Relaxed structures from a DFT study of WCl5 adsorbed on bare rutile TiO2(110)

They can include metastable forms and reference structures, such as a clean host or a free molecule. Learned potentials proposed many of the starting structures, and made any amorphous part.

A slab (Cl5H12O78Ti36W, net moment 1 μB), relaxed in r2SCAN+rVV10 with the first 54 atoms held:
132
Lattice="10.9719 0 0 3.3121 10.4601 0 0 0 31" pbc="T T F"
H 0.693 0.504 5
H 3.074 2.247 5
H 5.455 3.991 5
H 7.835 5.734 5
H 10.216 7.477 5
H 12.597 9.221 5
H 6.201 1.511 5.433
O 2.484 1.582 5.391
O 4.865 3.325 5.391
H 8.581 3.255 5.433
H 10.962 4.998 5.433
O 7.245 5.068 5.391
H 2.371 6.741 5.433
O 9.626 6.812 5.391
H 4.751 8.485 5.433
O 12.007 8.555 5.391
H 7.132 10.228 5.433
O 3.415 10.299 5.391
O 6.676 0.872 6.001
O 9.057 2.615 6.001
O 11.438 4.358 6.001
O 2.846 6.102 6.001
O 5.227 7.845 6.001
O 7.608 9.588 6.001
Ti 0 0 7.27
Ti 5.486 0 7.27
O 9.032 0.152 7.27
O 4.321 1.591 7.27
Ti 2.381 1.743 7.27
Ti 7.867 1.743 7.27
O 11.413 1.895 7.27
O 6.701 3.335 7.27
Ti 4.761 3.487 7.27
Ti 10.247 3.487 7.27
O 2.821 3.639 7.27
O 9.082 5.078 7.27
Ti 1.656 5.23 7.27
Ti 7.142 5.23 7.27
O 5.202 5.382 7.27
O 11.463 6.821 7.27
Ti 4.037 6.973 7.27
Ti 9.523 6.973 7.27
O 7.583 7.125 7.27
O 2.871 8.565 7.27
Ti 6.417 8.717 7.27
Ti 11.903 8.717 7.27
O 9.963 8.869 7.27
O 5.252 10.308 7.27
O 6.676 0.872 8.538
O 9.057 2.615 8.538
O 11.438 4.358 8.538
O 2.846 6.102 8.538
O 5.227 7.845 8.538
O 7.608 9.588 8.538
O 2.392 1.718 9.293
O 4.788 3.472 9.295
O 7.161 5.215 9.298
O 9.558 6.967 9.293
O 11.94 8.716 9.314
O 3.322 10.436 9.319
Ti 3.568 2.558 10.419
Ti 8.385 6.095 10.443
Ti 1.145 0.798 10.548
O 11.019 2.453 10.531
O 2.425 4.181 10.522
Ti 5.978 4.329 10.473
Ti 11.464 4.328 10.529
O 9.509 4.517 10.542
O 4.816 5.927 10.524
O 7.185 7.666 10.523
Ti 10.797 7.878 10.461
O 8.634 0.708 10.574
O 4.742 1.02 10.561
O 7.126 2.774 10.564
O 11.887 6.246 10.559
Ti 5.256 7.828 10.552
O 3.306 7.986 10.571
O 9.573 9.419 10.552
Ti 13.153 9.611 10.643
O 5.681 9.726 10.562
Ti 6.697 0.852 10.684
Ti 9.075 2.601 10.703
Ti 2.869 6.092 10.659
Ti 7.632 9.568 10.692
O 2.414 1.746 11.818
O 4.78 3.485 11.835
O 7.158 5.225 11.84
O 9.5 6.974 11.817
O 0.025 0.007 11.855
O 11.91 8.701 11.87
O 6.688 0.868 12.542
O 9.077 2.621 12.547
O 11.44 4.301 12.48
O 2.895 6.06 12.524
O 5.274 7.803 12.508
O 7.636 9.555 12.539
Ti 2.407 1.714 13.607
Ti 4.768 3.485 13.629
Ti 7.167 5.213 13.634
Ti 9.541 6.978 13.602
Ti 12.525 5.109 13.712
O 11.448 6.776 13.763
Ti 4.193 7.054 13.794
Ti 11.963 8.671 13.76
O 9.062 0.082 13.934
O 11.483 1.882 13.902
O 2.865 3.619 13.905
O 9.065 5.095 13.949
O 2.89 8.552 13.865
O 9.999 8.798 13.94
O 5.292 10.341 13.877
O 4.317 1.629 13.956
Ti 7.874 1.717 14.015
O 6.691 3.368 13.966
Ti 10.224 3.453 14.026
O 5.224 5.345 13.962
O 7.622 7.069 13.965
Ti 6.49 8.732 14.021
Ti 8.84 10.452 14.017
Ti 0.032 0.02 14.112
O 11.49 4.388 15.012
O 5.223 7.84 15.031
O 6.704 0.851 15.09
O 9.082 2.581 15.094
O 7.638 9.589 15.096
O 2.765 6.142 15.165
Cl 0.14 0.056 16.316
Cl 11.932 8.201 16.342
W 2.312 6.187 16.892
Cl 3.499 4.258 17.323
Cl 11.493 5.459 18.037
Cl 3.605 7.437 18.2

A slab (Cl5H12O78Ti36W, net moment 1 μB), relaxed in r2SCAN+rVV10 with the first 54 atoms held:
132
Lattice="10.9719 0 0 3.3121 10.4601 0 0 0 31" pbc="T T F"
H 0.693 0.504 5
H 3.074 2.247 5
H 5.455 3.991 5
H 7.835 5.734 5
H 10.216 7.477 5
H 12.597 9.221 5
H 6.201 1.511 5.433
O 2.484 1.582 5.391
O 4.865 3.325 5.391
H 8.581 3.255 5.433
H 10.962 4.998 5.433
O 7.245 5.068 5.391
H 2.371 6.741 5.433
O 9.626 6.812 5.391
H 4.751 8.485 5.433
O 12.007 8.555 5.391
H 7.132 10.228 5.433
O 3.415 10.299 5.391
O 6.676 0.872 6.001
O 9.057 2.615 6.001
O 11.438 4.358 6.001
O 2.846 6.102 6.001
O 5.227 7.845 6.001
O 7.608 9.588 6.001
Ti 0 0 7.27
Ti 5.486 0 7.27
O 9.032 0.152 7.27
O 4.321 1.591 7.27
Ti 2.381 1.743 7.27
Ti 7.867 1.743 7.27
O 11.413 1.895 7.27
O 6.701 3.335 7.27
Ti 4.761 3.487 7.27
Ti 10.247 3.487 7.27
O 2.821 3.639 7.27
O 9.082 5.078 7.27
Ti 1.656 5.23 7.27
Ti 7.142 5.23 7.27
O 5.202 5.382 7.27
O 11.463 6.821 7.27
Ti 4.037 6.973 7.27
Ti 9.523 6.973 7.27
O 7.583 7.125 7.27
O 2.871 8.565 7.27
Ti 6.417 8.717 7.27
Ti 11.903 8.717 7.27
O 9.963 8.869 7.27
O 5.252 10.308 7.27
O 6.676 0.872 8.538
O 9.057 2.615 8.538
O 11.438 4.358 8.538
O 2.846 6.102 8.538
O 5.227 7.845 8.538
O 7.608 9.588 8.538
O 0.036 0 9.314
O 2.391 1.719 9.32
O 4.772 3.462 9.293
O 7.168 5.216 9.295
O 9.542 6.959 9.298
O 11.938 8.711 9.293
Ti 5.948 4.303 10.419
Ti 10.765 7.839 10.444
Ti 3.524 2.544 10.547
O 2.428 4.196 10.531
O 4.806 5.924 10.522
Ti 2.873 6.074 10.529
Ti 8.357 6.074 10.473
O 11.89 6.261 10.542
O 7.197 7.67 10.525
O 9.565 9.409 10.524
Ti 7.639 9.573 10.549
Ti 13.177 9.622 10.461
O 8.641 0.703 10.553
Ti 1.25 0.895 10.643
O 4.749 1.009 10.562
O 11.014 2.452 10.573
O 7.122 2.763 10.561
O 9.506 4.517 10.563
O 3.296 7.99 10.558
O 5.686 9.729 10.571
Ti 6.701 0.854 10.693
Ti 9.078 2.596 10.684
Ti 11.455 4.345 10.701
Ti 5.25 7.837 10.66
O 4.795 3.489 11.819
O 7.16 5.228 11.836
O 9.538 6.968 11.84
O 11.882 8.718 11.817
O 2.405 1.75 11.855
O 3.319 10.445 11.87
O 6.705 0.839 12.54
O 9.068 2.611 12.542
O 11.456 4.364 12.546
O 2.849 6.046 12.48
O 5.275 7.804 12.524
O 7.656 9.547 12.507
Ti 4.788 3.456 13.607
Ti 7.148 5.229 13.629
Ti 9.546 6.957 13.634
Ti 11.921 8.721 13.603
Ti 3.933 6.851 13.715
O 2.857 8.52 13.767
Ti 6.574 8.799 13.791
Ti 3.372 10.413 13.759
O 9.068 0.081 13.942
O 4.36 1.625 13.878
O 11.443 1.825 13.934
O 2.892 3.625 13.9
O 5.245 5.363 13.907
O 11.445 6.838 13.95
O 5.271 10.296 13.865
Ti 5.558 0.016 14.021
Ti 7.909 1.736 14.017
O 6.697 3.372 13.957
Ti 10.253 3.461 14.014
O 9.071 5.112 13.967
Ti 12.603 5.197 14.025
O 7.605 7.089 13.96
O 10.002 8.813 13.965
Ti 2.409 1.766 14.111
O 2.897 6.128 15.011
O 7.604 9.582 15.031
O 6.707 0.872 15.096
O 9.085 2.595 15.091
O 11.462 4.324 15.093
O 5.148 7.888 15.164
Cl 2.519 1.805 16.315
Cl 3.347 9.943 16.348
W 4.727 7.953 16.898
Cl 5.948 6.041 17.325
Cl 2.956 7.196 18.051
Cl 6.014 9.222 18.194

A slab (Cl5H12O78Ti36W, net moment 1 μB), relaxed in r2SCAN+rVV10 with the first 54 atoms held:
132
Lattice="10.9719 0 0 3.3121 10.4601 0 0 0 31" pbc="T T F"
H 0.693 0.504 5
H 3.074 2.247 5
H 5.455 3.991 5
H 7.835 5.734 5
H 10.216 7.477 5
H 12.597 9.221 5
H 6.201 1.511 5.433
O 2.484 1.582 5.391
O 4.865 3.325 5.391
H 8.581 3.255 5.433
H 10.962 4.998 5.433
O 7.245 5.068 5.391
H 2.371 6.741 5.433
O 9.626 6.812 5.391
H 4.751 8.485 5.433
O 12.007 8.555 5.391
H 7.132 10.228 5.433
O 3.415 10.299 5.391
O 6.676 0.872 6.001
O 9.057 2.615 6.001
O 11.438 4.358 6.001
O 2.846 6.102 6.001
O 5.227 7.845 6.001
O 7.608 9.588 6.001
Ti 0 0 7.27
Ti 5.486 0 7.27
O 9.032 0.152 7.27
O 4.321 1.591 7.27
Ti 2.381 1.743 7.27
Ti 7.867 1.743 7.27
O 11.413 1.895 7.27
O 6.701 3.335 7.27
Ti 4.761 3.487 7.27
Ti 10.247 3.487 7.27
O 2.821 3.639 7.27
O 9.082 5.078 7.27
Ti 1.656 5.23 7.27
Ti 7.142 5.23 7.27
O 5.202 5.382 7.27
O 11.463 6.821 7.27
Ti 4.037 6.973 7.27
Ti 9.523 6.973 7.27
O 7.583 7.125 7.27
O 2.871 8.565 7.27
Ti 6.417 8.717 7.27
Ti 11.903 8.717 7.27
O 9.963 8.869 7.27
O 5.252 10.308 7.27
O 6.676 0.872 8.538
O 9.057 2.615 8.538
O 11.438 4.358 8.538
O 2.846 6.102 8.538
O 5.227 7.845 8.538
O 7.608 9.588 8.538
O 2.385 1.723 9.288
O 4.793 3.489 9.287
O 7.162 5.22 9.309
O 9.53 6.95 9.288
O 11.94 8.712 9.286
O 3.333 10.45 9.309
Ti 3.589 2.607 10.37
Ti 10.733 7.833 10.369
O 4.739 1.016 10.529
O 2.434 4.202 10.533
O 4.802 5.943 10.543
O 11.901 6.256 10.546
O 7.183 7.683 10.544
O 9.56 9.415 10.515
Ti 7.633 9.586 10.513
O 8.626 0.699 10.553
Ti 1.154 0.831 10.576
O 11.022 2.455 10.557
O 7.119 2.756 10.566
Ti 6.036 4.369 10.57
O 9.517 4.51 10.569
Ti 8.305 6.048 10.575
Ti 2.85 6.083 10.55
Ti 5.23 7.825 10.586
O 3.304 7.988 10.556
Ti 13.152 9.634 10.569
O 5.683 9.733 10.557
Ti 6.691 0.86 10.672
Ti 9.078 2.608 10.67
Ti 11.451 4.347 10.694
O 2.412 1.754 11.82
O 4.748 3.479 11.816
O 7.157 5.221 11.837
O 9.557 6.98 11.819
O 11.906 8.686 11.815
O 3.324 10.455 11.838
O 6.666 0.836 12.531
O 9.074 2.6 12.524
O 11.474 4.357 12.546
O 2.862 6.084 12.533
O 7.662 9.598 12.486
O 5.24 7.827 12.556
Ti 2.401 1.729 13.607
Ti 4.774 3.486 13.599
Ti 9.537 6.966 13.606
Ti 11.927 8.699 13.599
Ti 6.501 8.751 13.586
Ti 3.903 6.852 13.814
O 9.043 0.09 13.867
O 4.321 1.62 13.925
O 11.479 1.865 13.921
O 6.668 3.334 13.864
O 9.097 5.119 13.915
O 5.217 5.369 13.898
O 11.45 6.839 13.945
O 7.614 7.115 13.862
O 2.885 8.551 13.89
O 10.014 8.828 13.933
O 5.275 10.31 13.855
Ti 5.575 0.041 14
Ti 7.907 1.749 13.973
Ti 10.255 3.468 13.997
O 2.858 3.589 13.953
Ti 12.592 5.18 14.045
Ti 7.159 5.208 14.081
Ti 3.32 10.451 14.076
O 7.587 9.553 15.035
O 6.704 0.87 15.081
O 9.066 2.599 15.059
O 11.429 4.33 15.105
O 2.874 6.1 15.058
O 5.513 8.037 15.351
Cl 7.082 5.111 16.298
Cl 14.174 10.397 16.294
W 6.543 8.815 16.594
Cl 3.028 0.52 17.233
Cl 8.524 7.957 17.272
Cl 5.442 8.04 18.43

A slab (Cl5H12O78Ti36W, net moment 1 μB), relaxed in r2SCAN+rVV10 with the first 54 atoms held:
132
Lattice="10.9719 0 0 3.3121 10.4601 0 0 0 31" pbc="T T F"
H 0.693 0.504 5
H 3.074 2.247 5
H 5.455 3.991 5
H 7.835 5.734 5
H 10.216 7.477 5
H 12.597 9.221 5
H 6.201 1.511 5.433
O 2.484 1.582 5.391
O 4.865 3.325 5.391
H 8.581 3.255 5.433
H 10.962 4.998 5.433
O 7.245 5.068 5.391
H 2.371 6.741 5.433
O 9.626 6.812 5.391
H 4.751 8.485 5.433
O 12.007 8.555 5.391
H 7.132 10.228 5.433
O 3.415 10.299 5.391
O 6.676 0.872 6.001
O 9.057 2.615 6.001
O 11.438 4.358 6.001
O 2.846 6.102 6.001
O 5.227 7.845 6.001
O 7.608 9.588 6.001
Ti 0 0 7.27
Ti 5.486 0 7.27
O 9.032 0.152 7.27
O 4.321 1.591 7.27
Ti 2.381 1.743 7.27
Ti 7.867 1.743 7.27
O 11.413 1.895 7.27
O 6.701 3.335 7.27
Ti 4.761 3.487 7.27
Ti 10.247 3.487 7.27
O 2.821 3.639 7.27
O 9.082 5.078 7.27
Ti 1.656 5.23 7.27
Ti 7.142 5.23 7.27
O 5.202 5.382 7.27
O 11.463 6.821 7.27
Ti 4.037 6.973 7.27
Ti 9.523 6.973 7.27
O 7.583 7.125 7.27
O 2.871 8.565 7.27
Ti 6.417 8.717 7.27
Ti 11.903 8.717 7.27
O 9.963 8.869 7.27
O 5.252 10.308 7.27
O 6.676 0.872 8.538
O 9.057 2.615 8.538
O 11.438 4.358 8.538
O 2.846 6.102 8.538
O 5.227 7.845 8.538
O 7.608 9.588 8.538
O 2.402 1.73 9.31
O 4.78 3.475 9.31
O 7.16 5.221 9.31
O 9.542 6.963 9.31
O 11.924 8.703 9.31
O 3.335 10.445 9.31
O 8.64 0.696 10.543
Ti 1.21 0.86 10.473
O 11.022 2.44 10.543
Ti 3.588 2.608 10.476
O 2.423 4.181 10.548
Ti 5.968 4.354 10.474
Ti 8.348 6.096 10.474
Ti 10.73 7.838 10.476
O 9.576 9.419 10.548
Ti 13.114 9.578 10.473
Ti 6.688 0.862 10.588
O 4.749 1.029 10.563
O 7.122 2.77 10.559
Ti 11.453 4.35 10.588
O 9.503 4.514 10.559
O 4.807 5.927 10.555
O 11.879 6.251 10.563
O 7.192 7.673 10.555
O 3.292 7.998 10.57
O 5.676 9.743 10.57
Ti 9.072 2.603 10.683
Ti 2.863 6.094 10.679
Ti 5.242 7.835 10.682
Ti 7.619 9.577 10.679
O 2.397 1.735 11.855
O 4.77 3.484 11.855
O 7.15 5.232 11.851
O 9.535 6.973 11.855
O 11.919 8.708 11.855
O 3.33 10.449 11.852
O 6.712 0.864 12.517
O 9.079 2.594 12.54
O 11.444 4.33 12.516
O 2.864 6.084 12.538
O 5.247 7.828 12.545
O 7.629 9.573 12.539
Ti 7.168 5.206 13.65
Ti 2.398 1.73 13.652
Ti 4.78 3.476 13.652
Ti 9.539 6.961 13.652
Ti 11.922 8.704 13.652
Ti 3.322 10.459 13.651
O 9.072 0.127 13.931
Ti 7.79 1.66 13.864
O 11.436 1.857 13.931
O 6.715 3.344 13.906
Ti 10.361 3.543 13.864
O 9.079 5.076 13.906
O 4.304 1.613 13.955
O 2.873 3.589 13.964
Ti 1.717 5.247 14.002
O 5.256 5.318 13.98
O 11.458 6.851 13.955
Ti 4.068 6.969 14.021
O 7.638 7.063 13.98
O 2.854 8.6 13.972
Ti 6.423 8.693 14.021
O 10.006 8.812 13.964
O 5.235 10.344 13.972
Ti 8.774 10.415 14.001
O 6.689 0.859 15.017
O 11.456 4.35 15.016
O 2.873 6.097 15.086
O 5.244 7.833 15.092
O 7.615 9.569 15.086
O 9.065 2.615 15.234
W 9.043 2.645 17.138
Cl 6.75 3.035 17.131
Cl 9.363 4.948 17.131
Cl 8.714 0.351 17.198
Cl 11.329 2.266 17.198
Cl 9.012 2.686 19.43

A slab (Cl5H12O78Ti36W, net moment 1 μB), relaxed in r2SCAN+rVV10 with the first 54 atoms held:
132
Lattice="10.9719 0 0 3.3121 10.4601 0 0 0 31" pbc="T T F"
H 0.693 0.504 5
H 3.074 2.247 5
H 5.455 3.991 5
H 7.835 5.734 5
H 10.216 7.477 5
H 12.597 9.221 5
H 6.201 1.511 5.433
O 2.484 1.582 5.391
O 4.865 3.325 5.391
H 8.581 3.255 5.433
H 10.962 4.998 5.433
O 7.245 5.068 5.391
H 2.371 6.741 5.433
O 9.626 6.812 5.391
H 4.751 8.485 5.433
O 12.007 8.555 5.391
H 7.132 10.228 5.433
O 3.415 10.299 5.391
O 6.676 0.872 6.001
O 9.057 2.615 6.001
O 11.438 4.358 6.001
O 2.846 6.102 6.001
O 5.227 7.845 6.001
O 7.608 9.588 6.001
Ti 0 0 7.27
Ti 5.486 0 7.27
O 9.032 0.152 7.27
O 4.321 1.591 7.27
Ti 2.381 1.743 7.27
Ti 7.867 1.743 7.27
O 11.413 1.895 7.27
O 6.701 3.335 7.27
Ti 4.761 3.487 7.27
Ti 10.247 3.487 7.27
O 2.821 3.639 7.27
O 9.082 5.078 7.27
Ti 1.656 5.23 7.27
Ti 7.142 5.23 7.27
O 5.202 5.382 7.27
O 11.463 6.821 7.27
Ti 4.037 6.973 7.27
Ti 9.523 6.973 7.27
O 7.583 7.125 7.27
O 2.871 8.565 7.27
Ti 6.417 8.717 7.27
Ti 11.903 8.717 7.27
O 9.963 8.869 7.27
O 5.252 10.308 7.27
O 6.676 0.872 8.538
O 9.057 2.615 8.538
O 11.438 4.358 8.538
O 2.846 6.102 8.538
O 5.227 7.845 8.538
O 7.608 9.588 8.538
O 2.403 1.728 9.31
O 4.783 3.473 9.311
O 7.161 5.219 9.311
O 9.541 6.964 9.31
O 11.923 8.706 9.311
O 3.333 10.446 9.311
O 8.645 0.703 10.548
Ti 1.212 0.86 10.473
O 11.021 2.439 10.543
Ti 3.592 2.602 10.473
O 2.43 4.184 10.543
Ti 5.97 4.35 10.475
O 4.803 5.924 10.548
Ti 8.349 6.097 10.474
Ti 10.729 7.839 10.474
Ti 13.112 9.58 10.475
O 4.744 1.026 10.57
Ti 9.07 2.604 10.586
O 7.129 2.773 10.563
O 9.503 4.513 10.559
Ti 2.862 6.093 10.586
O 11.883 6.257 10.559
O 7.188 7.67 10.556
O 3.288 7.994 10.563
O 9.572 9.417 10.556
O 5.672 9.741 10.57
Ti 6.688 0.859 10.679
Ti 11.453 4.347 10.682
Ti 5.244 7.836 10.679
Ti 7.623 9.578 10.681
O 2.398 1.732 11.852
O 4.778 3.478 11.855
O 7.151 5.227 11.855
O 9.531 6.975 11.851
O 11.915 8.716 11.855
O 3.328 10.451 11.855
O 6.698 0.857 12.538
O 9.092 2.608 12.516
O 11.46 4.339 12.54
O 2.853 6.074 12.516
O 5.245 7.827 12.538
O 7.627 9.572 12.545
Ti 9.548 6.95 13.65
Ti 2.39 1.742 13.65
Ti 4.779 3.474 13.652
Ti 7.16 5.219 13.652
Ti 11.92 8.704 13.652
Ti 3.331 10.448 13.652
O 11.453 1.87 13.93
Ti 10.169 3.403 13.861
O 2.844 3.601 13.93
O 9.096 5.088 13.909
Ti 1.77 5.287 13.862
O 11.46 6.819 13.909
O 9.074 0.096 13.964
O 4.303 1.627 13.972
Ti 7.842 1.699 14.002
O 6.685 3.357 13.955
O 5.254 5.333 13.964
Ti 4.097 6.991 14.002
O 7.636 7.062 13.98
O 2.866 8.595 13.955
Ti 6.449 8.713 14.021
O 10.019 8.807 13.98
O 5.234 10.343 13.972
Ti 8.803 10.437 14.021
O 9.07 2.602 15.017
O 2.865 6.093 15.016
O 6.683 0.853 15.086
O 5.253 7.84 15.086
O 7.625 9.576 15.091
O 11.447 4.356 15.236
W 11.429 4.381 17.137
Cl 9.137 4.769 17.138
Cl 11.75 6.683 17.137
Cl 11.101 2.087 17.194
Cl 2.743 4.002 17.194
Cl 11.404 4.416 19.43

A slab (Cl5H12O78Ti36W, net moment 1 μB), relaxed in r2SCAN+rVV10 with the first 54 atoms held:
132
Lattice="10.9719 0 0 3.3121 10.4601 0 0 0 31" pbc="T T F"
H 0.693 0.504 5
H 3.074 2.247 5
H 5.455 3.991 5
H 7.835 5.734 5
H 10.216 7.477 5
H 12.597 9.221 5
H 6.201 1.511 5.433
O 2.484 1.582 5.391
O 4.865 3.325 5.391
H 8.581 3.255 5.433
H 10.962 4.998 5.433
O 7.245 5.068 5.391
H 2.371 6.741 5.433
O 9.626 6.812 5.391
H 4.751 8.485 5.433
O 12.007 8.555 5.391
H 7.132 10.228 5.433
O 3.415 10.299 5.391
O 6.676 0.872 6.001
O 9.057 2.615 6.001
O 11.438 4.358 6.001
O 2.846 6.102 6.001
O 5.227 7.845 6.001
O 7.608 9.588 6.001
Ti 0 0 7.27
Ti 5.486 0 7.27
O 9.032 0.152 7.27
O 4.321 1.591 7.27
Ti 2.381 1.743 7.27
Ti 7.867 1.743 7.27
O 11.413 1.895 7.27
O 6.701 3.335 7.27
Ti 4.761 3.487 7.27
Ti 10.247 3.487 7.27
O 2.821 3.639 7.27
O 9.082 5.078 7.27
Ti 1.656 5.23 7.27
Ti 7.142 5.23 7.27
O 5.202 5.382 7.27
O 11.463 6.821 7.27
Ti 4.037 6.973 7.27
Ti 9.523 6.973 7.27
O 7.583 7.125 7.27
O 2.871 8.565 7.27
Ti 6.417 8.717 7.27
Ti 11.903 8.717 7.27
O 9.963 8.869 7.27
O 5.252 10.308 7.27
O 6.676 0.872 8.538
O 9.057 2.615 8.538
O 11.438 4.358 8.538
O 2.846 6.102 8.538
O 5.227 7.845 8.538
O 7.608 9.588 8.538
O 2.388 1.726 9.303
O 4.787 3.479 9.283
O 7.185 5.237 9.309
O 9.518 6.945 9.309
O 11.923 8.697 9.285
O 3.341 10.455 9.306
Ti 3.605 2.628 10.416
Ti 13.084 9.571 10.421
O 8.635 0.697 10.544
Ti 1.212 0.856 10.544
O 4.742 1.022 10.537
O 2.433 4.193 10.534
Ti 6.074 4.399 10.491
O 4.803 5.949 10.519
Ti 5.229 7.814 10.538
Ti 10.641 7.767 10.492
O 3.296 7.996 10.539
O 9.559 9.426 10.505
Ti 7.641 9.591 10.495
O 5.679 9.743 10.543
O 11.02 2.441 10.553
O 7.124 2.752 10.563
O 9.517 4.495 10.589
Ti 2.845 6.086 10.586
O 11.903 6.249 10.554
O 7.174 7.694 10.575
Ti 6.695 0.862 10.675
Ti 9.078 2.599 10.668
Ti 11.445 4.339 10.679
Ti 8.36 6.08 10.731
O 4.754 3.494 11.793
O 11.91 8.73 11.799
O 2.393 1.731 11.862
O 7.136 5.206 11.856
O 9.561 6.982 11.856
O 3.333 10.45 11.872
O 6.683 0.826 12.542
O 9.072 2.575 12.536
O 11.478 4.333 12.538
O 2.877 6.086 12.519
O 5.216 7.836 12.505
O 7.695 9.601 12.464
Ti 6.59 8.593 13.455
Ti 4.783 3.497 13.561
Ti 11.885 8.705 13.568
Ti 2.4 1.787 13.7
Ti 14.241 10.445 13.708
O 4.354 1.624 13.828
O 2.85 8.548 13.841
O 9.05 0.094 13.929
O 11.457 1.83 13.922
O 6.665 3.322 13.863
O 2.872 3.608 13.921
O 9.073 5.089 13.91
O 5.21 5.37 13.867
O 11.493 6.848 13.865
Ti 3.908 6.877 13.856
O 7.609 7.098 13.856
O 9.995 8.856 13.889
Ti 5.544 0.054 13.986
Ti 7.896 1.746 13.991
Ti 10.24 3.466 13.989
Ti 12.59 5.18 14.003
O 5.291 10.269 13.951
Ti 7.142 5.168 14.075
Ti 9.597 6.948 14.088
O 2.859 6.098 15.049
O 6.67 0.873 15.081
O 9.061 2.598 15.069
O 11.439 4.335 15.076
O 7.463 9.573 15.065
O 5.263 8.024 15.164
W 5.705 9.593 15.923
Cl 2.66 1.522 16.277
Cl 6.985 5.147 16.284
Cl 9.66 7.072 16.294
Cl 3.404 10.087 16.388
Cl 6.349 9.059 18.011
